Calculated properties

DFT-r2SCAN predicts that monoclinic Mo8Ni7LiO32 (space group C2, monoclinic) (element: Li) has a lithium binding energy (weakest-bound atom) of 5.06 eV, a potential vs. Li metal for removing the least tightly bound Li atom of 5.06 V, a volume occupied by the most loosely bound lithium atom of 2.7 Å^3 and a ΔM_tot of the cell on removal of one Li atom of -1 μ_B.